Calculated properties

Calculations on the loss of Cl⁻ from MoSCl4 on gas-phase electron attachment to leave neutral MoSCl3 with PBE0-D3(BJ)//ωB97X-D3(BJ) (remark: not checked against measurements) yield an E_th (thermochemical, 0 K) of -1.35 eV.
Calculations on the gas-phase ion-pair formation e⁻ + AlMe2(acac) → AlMe2⁺ + acac⁻ + e⁻ (acac: acetylacetonato) with B2GP-PLYP-D3(BJ)//ωB97X-D3(BJ) (remark: not checked against measurements) yield an E_th (thermochemical, 0 K) of 9.31 eV.
With ωB97M-V//ωB97X-D3(BJ), we obtain for the gas-phase dissociative electron attachment e⁻ + InMe3(C2H4) → InMe2(C2H4)⁻ + CH3 (remark: not checked against measurements) an E_th (thermochemical, 0 K) of 1.84 eV.
With B2GP-PLYP-D3(BJ)//ωB97X-D3(BJ), we obtain for the gas-phase reaction e + NbO(NH2) → NH2⁺ + NbO + 2e (remark: not checked against measurements) an E_th (thermochemical, 0 K) of 14.72 eV.
With ωB97M-V//ωB97X-D3(BJ), we obtain for the formation of the La(SH)2⁺/SH⁻ ion pair in electron collisions with free La(SH)3 molecules (remark: not checked against measurements) an E_th (thermochemical, 0 K) of 7.43 eV.
With PBE0-D3(BJ)//ωB97X-D3(BJ), we obtain for the gas-phase dissociative ionization e⁻ + HiPr-fmd → iPr-fmd⁺ (rearranged) + H + 2 e⁻ (parent molecule: N,N'-diisopropylformamidine) an E_th (thermochemical, 0 K) of 9.64 eV.
With ωB97M-V//ωB97X-D3(BJ), we obtain for the gas-phase ion-pair formation e⁻ + BMe2(OEt) → BMe(OEt)⁺ + CH3⁻ + e⁻ (remark: not checked against measurements) an E_th (thermochemical, 0 K) of 9.81 eV.
Calculations on the loss of Cl⁻ from TiF2Cl on gas-phase electron attachment to leave neutral TiF2 with ωB97M-V//ωB97X-D3(BJ) (remark: not checked against measurements) yield an E_th (thermochemical, 0 K) of 1.17 eV.
With PBE0-D3(BJ)//ωB97X-D3(BJ), we obtain for the gas-phase dissociative ionization e⁻ + SnH2(thf) → SnH(thf)⁺ + H + 2 e⁻ (thf: tetrahydrofuran) (remark: not checked against measurements) an E_th (thermochemical, 0 K) of 8.42 eV.
With B2GP-PLYP-D3(BJ)//ωB97X-D3(BJ), we obtain for the gas-phase ion-pair formation e⁻ + SiHF2Cl → SiHFCl⁺ + F⁻ + e⁻ (remark: not checked against measurements) an E_th (thermochemical, 0 K) of 11.42 eV.
Calculations on the appearance of F⁺ from gaseous TaF2(NH2) under electron impact (co-products: TaF(NH2) + 2 e⁻) with PBE0-D3(BJ)//ωB97X-D3(BJ) (remark: not checked against measurements; a ground state's spin is unsure) yield an E_th (thermochemical, 0 K) of 23.86 eV.
With ωB97M-V//ωB97X-D3(BJ), we obtain for the gas-phase dissociative electron attachment e⁻ + ZnEt(NH2) → ZnEt⁻ + NH2 (remark: not checked against measurements) an E_th (thermochemical, 0 K) of 2.81 eV.